formula, space group, method, result
N2 W1 Zn1, P6_3mc, r2SCANh, volume 10.5 Å³ per atom
SrWO4, P21/c, r2SCAN+rVV10, volume 15.3 Å³ per atom
C5 Mo1 Zr4, I4/m, r²SCAN, net moment 0.00 μB per atom
Pt2 Re1 W1, Pmm2, r²SCAN, bulk modulus 334 GPa